compound; system; method; net IAO charge on the outer-sphere waters [e]
uncharged aqueous species [InCl3(H2O)3]; octahedral, singlet; ωB97M-V/SMD//B3LYP-D4 with 12 explicit outer waters; 0.24
[Cr(C2H3N3)(H2O)5]3+ in water; "octahedral, quartet, ligand bound by 1 ring N, protonated at ring N; ligand, in any protonation state: 1,2,4-triazole"; ωB97M-V/SMD//B3LYP-D4 with 12 explicit outer waters; 0.91
[Cu(C2O4)(OH)]²⁻ in aqueous solution; "linear, singlet, ligand bound by 1 carboxyl O; ligand, in any protonation state: oxalate"; ωB97M-V/SMD//B3LYP-D4 with 12 explicit outer waters; -0.62
aqueous species Ga(H3SiO4)(H2O)5²⁺; "octahedral, singlet, ligand bound by 1 O, protonated at O ×3; ligand, in any protonation state: silicate"; ωB97M-V/SMD//B3LYP-D4 with 12 explicit outer waters; 0.82
uncharged aqueous species [Co(C2O4)(H2O)4]; "octahedral, quartet, ligand bound by 2 carboxyl O; ligand, in any protonation state: oxalate"; ωB97M-V/SMD//B3LYP-D4 with 12 explicit outer waters; 0.14
aqueous [Pt(C3H4N2)(H2O)3]²⁺; "square planar, singlet, ligand bound by 1 ring N, protonated at ring N; ligand, in any protonation state: imidazole"; ωB97M-V/SMD//B3LYP-D4 with 12 explicit outer waters; 0.60
aqueous [SiO2(C2H5O2)(OH)]²⁻; "tetrahedral, singlet, ligand bound by 1 alcohol O, protonated at alcohol O; ligand, in any protonation state: ethylene glycol"; ωB97M-V/SMD//B3LYP-D4 with 12 explicit outer waters; -0.74
uncharged aqueous species [Zr(HPO4)(OH)2(H2O)3]; "pentagonal bipyramidal, singlet, ligand bound by 2 phosphoryl O, protonated at phosphoryl O; ligand, in any protonation state: phosphate"; ωB97M-V/SMD//B3LYP-D4 with 12 explicit outer waters; 0.09
uncharged aqueous species [WO(C6H4O2)(OH)2(H2O)]; "octahedral, singlet, ligand bound by 2 phenolic O; ligand, in any protonation state: catecholate"; ωB97M-V/SMD//B3LYP-D4 with 12 explicit outer waters; 0.20
aqueous [MoO2(H3SiO4)2(OH)]⁻; "trigonal bipyramidal, singlet, ligand bound by 2 O, protonated at O ×6; ligand, in any protonation state: silicate"; ωB97M-V/SMD//B3LYP-D4 with 12 explicit outer waters; 0.06
Mn(HO2)3(H2O)3⁻ (aq); "octahedral, sextet, ligand bound by 2 O and 1 OH, protonated at O ×2 and coordinated O; ligand, in any protonation state: peroxide"; ωB97M-V/SMD//B3LYP-D4 with 12 explicit outer waters; -0.27
aqueous [In(CHN4)(H2O)5]²⁺; "octahedral, singlet, ligand bound by 1 ring N; ligand, in any protonation state: tetrazolate"; ωB97M-V/SMD//B3LYP-D4 with 12 explicit outer waters; 0.74